Simulation summary

LiRhNiGa (space group F-43m) was studied in DFT-PBEsol, where its volume equals 12.0 Å³ per atom. La4Au3Li (space group Pmm2) was studied in SevenNet-0 (machine-learned potential), where its volume equals 28.4 Å³ per atom. Within PET-OMAD-S (machine-learned potential), Al3Sc2In2N7 (space group I4/mmm) (-1.5% (001) biaxial strain) is found to have a volume of 10.3 Å³ per atom. Within DFT-PBEsol, FeCoNi5 (space group Imm2) is found to have a volume of 10.5 Å³ per atom. ZnInBiTe (space group R3m) was studied in DFT (LDA), where its volume equals 32.6 Å³ per atom. InAl4As4Sb (space group I-4m2) was studied in DFT-PBEsol, where its volume equals 25.1 Å³ per atom. Within SevenNet-0 (machine-learned potential), FeCoAl2 (space group P4/mmm) is found to have a volume of 11.7 Å³ per atom. Al4NPAs2 (space group P-4m2) was studied in DFT-PBEsol, where its volume equals 18.3 Å³ per atom.